Compound & Case & Functional & Remark & Result \\
\hline
elementary step CH$_{3}$CHI* + * → CH$_{2}$CHI* + H* on Cu(111) & - & harmonic transition-state theory on r²SCAN+rVV10//rev-vdW-DF2 & the same calculation in rev-vdW-DF2 missed its lab check on barriers; only an estimate, as no saddle converged; further bonds break past the saddle & lg(k$_{fwd}$/s⁻¹) at 200 °C -0.1; lg(k$_{fwd}$/s⁻¹) at 300 °C 2.1; lg(k$_{fwd}$/s⁻¹) at 400 °C 3.7; log10 of the backward rate constant in site⁻¹ s⁻¹ at 300 °C and unit coverages 6.5 \\
reaction Si2Cl6* → 2 SiCl3* on Ni/Si-terminated NiSi(010) (axes b < a < c) & - & harmonic transition-state theory on RPBE//rev-vdW-DF2 & a lower path, on which other bonds change too, may exist; DFT didn't follow the whole path; the reactant is unbound in this method, so this means little & lg(k$_{fwd}$/s⁻¹) at 200 °C 3.4; lg(k$_{fwd}$/s⁻¹) at 300 °C 5.0; lg(k$_{fwd}$/s⁻¹) at 400 °C 6.0 \\
surface reaction SiH$_{2}$I$_{2}$_ad → SiHI$_{2}$_ad + H_ad on Si-terminated NbSi$_{2}$(10$\bar{1}$2) in the presence of 5.2 coadsorbed I per nm² & simulation cell of 1.53 nm² in the surface plane & harmonic transition-state theory on RPBE//rev-vdW-DF2 & the surface itself rearranges; the reactant is unbound in this method, so this means little & lg(k$_{fwd}$/s⁻¹) at 200 °C 2.5; lg(k$_{fwd}$/s⁻¹) at 300 °C 4.2; lg(k$_{fwd}$/s⁻¹) at 400 °C 5.4 \\
reaction Ti(N(CH3)2)Cp(NH)* + H* → TiCp(NH)* + HN(CH3)2* on N/Ti-terminated TiN(100) & - & harmonic transition-state theory on rev-vdW-DF2 & this method missed its lab check on barriers; the saddle is only one stage's, and another may be higher; DFT didn't follow the whole path & log10(k$_{f}$/s⁻¹) at 200 °C, per site at unit coverages -2.6; log10(k$_{f}$/s⁻¹) at 300 °C, per site at unit coverages 0.2; log10(k$_{f}$/s⁻¹) at 400 °C, per site at unit coverages 2.1; log10 of the backward rate constant in site⁻¹ s⁻¹ at 300 °C and unit coverages 5.8 \\
reaction Al(dmap)* → Al* + dmap* on Al-terminated θ-CuAl2(001) precovered with 2.7 dmap per nm² & 1.83 nm² cell, dmap: 1-dimethylamino-2-propoxide & harmonic transition-state theory on optB88-vdW//rev-vdW-DF2 & the same calculation in rev-vdW-DF2 missed its lab check on clean surfaces' barriers; the surface itself rearranges; the layer rearranges into a higher form than its reference, and a lower one may exist; the search may have missed a lower arrangement of the layer; only an estimate, as no saddle converged; may be too fast, as any rise to the separated fragments isn't counted & lg(k$_{fwd}$/s⁻¹) at 200 °C 0.7; lg(k$_{fwd}$/s⁻¹) at 300 °C 2.3; lg(k$_{fwd}$/s⁻¹) at 400 °C 3.4 \\
reaction Pt(CH3)3(Cp)* → Pt(CH2)(CH3)2(Cp)* + H* on Si-terminated PtSi(011) (axes b < a < c) precovered with 5.7 Cl per nm² & simulation cell of 1.58 nm² in the surface plane & harmonic transition-state theory on RPBE//rev-vdW-DF2 & the surface itself rearranges; the layer rearranges into a higher form than its reference, and a lower one may exist; may be too fast, as any rise to the separated fragments isn't counted; the reactant is unbound in this method, so this means little & lg(k$_{fwd}$/s⁻¹) at 200 °C -29.0; lg(k$_{fwd}$/s⁻¹) at 300 °C -22.0; lg(k$_{fwd}$/s⁻¹) at 400 °C -17.1 \\
loss of one H atom from adsorbed CH$_{3}$C(C)CH$_{3}$ to the Al/Ru-terminated RuAl(110) surface, leaving CH$_{3}$C(C)CH$_{2}$* and H* & - & harmonic transition-state theory on RPBE//rev-vdW-DF2 & - & lg(k$_{fwd}$/s⁻¹) at 200 °C 5.0; lg(k$_{fwd}$/s⁻¹) at 300 °C 6.2; lg(k$_{fwd}$/s⁻¹) at 400 °C 7.1; log10 of the backward rate constant in site⁻¹ s⁻¹ at 300 °C and unit coverages 4.6 \\
reaction MoCp2Cl2* → MoCpCl2* + (Cp)* on Mo(110) precovered with 3.4 C2H5 per nm² & simulation cell of 1.75 nm² in the surface plane & harmonic transition-state theory on optB88-vdW//rev-vdW-DF2 & the same calculation in rev-vdW-DF2 missed its lab check on clean surfaces' barriers; an adsorbed state may be short-lived; it may split as it lands; only an estimate, as no saddle converged; may be too fast, as any rise to the separated fragments isn't counted & lg(k$_{fwd}$/s⁻¹) at 200 °C 5.1; lg(k$_{fwd}$/s⁻¹) at 300 °C 6.6; lg(k$_{fwd}$/s⁻¹) at 400 °C 7.7 \\